[r²SCAN] Y2Fe3CoGe4 (P-4m2), (103) surface plane: E_surf = 1.19 J/m2
[r2SCAN+rVV10] Tl9BiTe6 (I4/m), (130) surface plane: E_surf = 0.38 J/m2
[r²SCAN] ordered BeTe0.6Se0.4 (I-4m2), (101) surface plane: E_surf = 0.54 J/m2
[r²SCAN] Ti2Pb (P63/mmc), (0001) surface plane: E_surf = 1.27 J/m2
[r²SCAN] Mo2Fe3Si (P4332), (111) surface plane: E_surf = 2.76 J/m2
[r²SCAN] Na2Mn2GaTe5 (C2), (110) surface plane: E_surf = 0.28 J/m2
[r²SCAN] AgCu2AsS4 (Pmn21), (010) surface plane: E_surf = 0.22 J/m2
[GGA-PBEsol] Ti3CrCo4Si4 (Pm), (101) surface: E_surf = 2.56 J/m2